compound	space group	case	method	remark	result
monoclinic hafnium oxide	-	carbon-scandium pair (C_O–Sc_Hf), in its lowest form at each charge	hybrid DFT (HSE06)	its two charges lie on unlike sites or axes; not checked against measurements	transition level above valence band (+3/+2) 2.76 eV; pressure coefficient of the transition level's height above the valence band (+3/+2) -40 meV/GPa; pressure coefficient of the transition level's depth below the conduction band (+3/+2) 41 meV/GPa
substitutional titanium on the molybdenum sublattice of a suspended 2H-MoS2 monolayer at 2% compressive biaxial strain	-	-	dielectric-dependent range-separated hybrid r²SCAN	such values missed their lab check	transition level above valence band (+1/0) 0.26 eV; transition level below conduction band (+1/0) 2.76 eV; transition level relative to the vacuum level (+1/0) -6.32 eV; transition level above valence band (0/-1) 1.17 eV; transition level below conduction band (0/-1) 1.85 eV; transition level relative to the vacuum level (0/-1) -5.41 eV
β-silicon nitride	-	substitutional technetium impurity at the silicon site (Tc_Si), net spin 1 μB at charge +2 and 2 μB at charge +1	hybrid DFT (HSE06)	-	transition level above valence band (+2/+1) 0.24 eV; transition level below conduction band (+2/+1) 5.53 eV
Al7BN8	Cm	Si on N's site, an ordered alloy, on the 2a site with 1 B + 3 Al neighbours at a mean 1.83 Å	DD-RSH-CAM	this method missed its lab check	transition level above valence band (+3/0) 3.16 eV; transition level below conduction band (+3/0) 2.73 eV; transition level above valence band (0/-1) 3.63 eV; transition level below conduction band (0/-1) 2.26 eV
B1 lead sulfide	-	substitutional antimony impurity at the sulfur site (Sb_S)	r²SCAN+rVV10 with HSE06 band edges + a hydrogenic model with r²SCAN's band mass	spin-orbit coupling matters here, and is left out; this method missed its lab check	transition level above valence band (0/-1) 0.00 eV; transition level below conduction band (0/-1) 0.80 eV
Hf_Se in free-standing monolayer 2H-MoSe2	-	-	r²SCAN+rVV10	such values missed their lab check	transition level above valence band (+1/0) 0.07 eV; transition level below conduction band (+1/0) 1.50 eV; transition level relative to the vacuum level (+1/0) -5.51 eV
monoclinic gallium oxide	-	nitrogen-tin pair (N_O–Sn_Ga), in its lowest form at each charge	DD-r²SCAN	its two charges lie on unlike sites or axes; not checked against measurements	transition level above valence band (+1/0) 2.57 eV; pressure coefficient of the transition level's height above the valence band (+1/0) 4 meV/GPa; pressure coefficient of the transition level's depth below the conduction band (+1/0) 41 meV/GPa
hexagonal boron nitride	-	substitutional magnesium impurity at the boron site (Mg_B), net spin 1 μB at charge 0 and 0 μB at charge -1	HISS	it has rearranged away from the named sites; this method missed its lab check	transition level above valence band (0/-1) 2.21 eV; transition level below conduction band (0/-1) 4.04 eV
wurtzite aluminum nitride	P6_3mc	scandium-zirconium pair (Sc_Al–Zr_Al), in its lowest form at each charge	DFT (r2SCAN)	its two charges lie on unlike sites or axes; not checked against measurements	transition level above valence band (0/-1) 4.19 eV; pressure coefficient of the transition level's height above the valence band (0/-1) 1 meV/GPa; pressure coefficient of the transition level's depth below the conduction band (0/-1) 41 meV/GPa
cristobalite-like germanium diselenide	I-42d	substitutional lithium impurity at the germanium site (Li_Ge)	r²SCAN+rVV10 with HSE06 band edges	a charge may not be stable	transition level above valence band (+3/+2) 0.22 eV; transition level below conduction band (+3/+2) 2.15 eV; transition level above valence band (+2/+1) 0.28 eV; transition level below conduction band (+2/+1) 2.10 eV; transition level above valence band (+1/0) 0.61 eV; transition level below conduction band (+1/0) 1.76 eV
ordered PbZr0.5Ti0.5O3	R3m	substitutional silver impurity at the titanium site (Ag_Ti)	r²SCAN with HSE06 band edges	less sure for a partly filled d or f shell; a charge may not be stable; the host's gap is unsure	transition level above valence band (0/-1) 0.75 eV; transition level below conduction band (0/-1) 3.13 eV; transition level above valence band (-1/-2) 1.41 eV; transition level below conduction band (-1/-2) 2.47 eV; transition level above valence band (-2/-3) 1.62 eV; transition level below conduction band (-2/-3) 2.26 eV
ordered Hf0.5Zr0.5O2	Pc	substitutional carbon impurity at the oxygen site (C_O), on the O site with 2 Hf + 2 Zr neighbours at a mean 2.19 Å, net spin 0 μB at charge +2 and 1 μB at charge +1, in a metastable form at charge +1	hybrid DFT (HSE06)	it has rearranged away from the named sites; one charge is never the lowest (negative U)	transition level above valence band (+2/+1) 4.39 eV; transition level below conduction band (+2/+1) 1.23 eV
ordered In0.25Al0.75As	P-43m	substitutional tantalum impurity at the aluminum site (Ta_Al), an ordered alloy	G₀W₀@r²SCAN + r²SCAN relaxation energies	spin-orbit coupling matters here, and is left out; less sure for a partly filled d or f shell; not converged with the cell's size; not checked against measurements	transition level above valence band (+2/+1) 0.64 eV
1T-PtSe2 (monolayer, free-standing), defect: Cr adatom	-	-	hybrid DFT (HSE06)	the same atoms are lower as another defect; such values missed their lab check	transition level above valence band (+1/0) 1.03 eV; transition level below conduction band (+1/0) 0.94 eV; transition level relative to the vacuum level (+1/0) -5.10 eV; transition level above valence band (0/-1) 1.80 eV; transition level below conduction band (0/-1) 0.18 eV; transition level relative to the vacuum level (0/-1) -4.33 eV
ZrSiO4	I41/amd	Na on Si's site	DD-RSH-CAM	-	transition level above valence band (+3/+1) 2.08 eV; transition level below conduction band (+3/+1) 5.92 eV; transition level above valence band (+1/0) 2.66 eV; transition level below conduction band (+1/0) 5.33 eV
A-type lanthanum oxide	-	substitutional tin impurity at the lanthanum site (Sn_La), net spin 0 μB at charge -1 and 1 μB at charge -2, in a metastable form at charge -1	hybrid DFT (HSE06)	one charge is never the lowest (negative U); the host itself traps this carrier about as well	transition level above valence band (-1/-2) 4.90 eV; transition level below conduction band (-1/-2) 0.34 eV